Simulation summary

LaRuSn2 [Cmcm]; r²SCAN; net spin moment: 0.0 Bohr magnetons per atom
Sr3AgSn3 [C2/m]; GGA-PBEsol; density ρ: 5.66 g/cm³; formation energy ΔE_cp relative to the most competing phases: 1 meV per atom; N(E_F): 0.30 per eV per atom
Y2SiTe [I4_1/amd]; r²SCAN; net spin moment: 0.0 Bohr magnetons per atom
Cd3ZnSe4 [I-42m]; r2SCAN+rVV10; closest approach in energy of the next band to the lowest conduction band in the vicinity of the CBM: 2.11 eV; m*_e along the lightest axis: 0.11 m₀; m*_e along the heaviest axis: 0.11 m₀; abs(E_c↑ − E_c↓): 0.00 eV; energy of the next band above the CBM at the same k-point, relative to the CBM: 2.20 eV; minimum VB1–VB2 splitting over states near the VBM: 0.00 eV
Mg3CdSe4 [P-43m], Pd_i defect; r2SCAN+rVV10; Pd–host binding energy for a single guest atom: -1.15 eV; ΔV on adding one Pd atom: 4.8 Å3; Pd-induced change in net cell magnetic moment (one atom added): 0.00 μ_B
CaZn15V16O48 [P1]; r2SCAN+U; E_f: -2.2 eV atom⁻¹
Y2IrGe [P2_1/m], (20-1)-oriented surface; r²SCAN; WF: 3.2 eV
La2ZnO4 [Pnma]; the study of doping limits (r2SCAN, against HSE06's band edges); n-type Fermi-level pinning position below the conduction band edge: 0.92 eV; lowest Fermi level attainable by p-type doping, referenced to the VBM: 1.10 eV
BaMg11Hg [C2/m]; r2SCAN+rVV10; net spin moment: 0.0 Bohr magnetons per atom
ScPtGa [Pnma], (210)-oriented surface; the study of adsorption in HSE06 (starting from r2SCAN's structures); ΔE_ads(CO) at the HSE06 level: -1.182 eV
maslovite (BiPtTe); r²SCAN; bulk modulus: 95 GPa
RuIr [P-6m2]; r²SCAN; shear modulus μ: 176 GPa; E: 455 GPa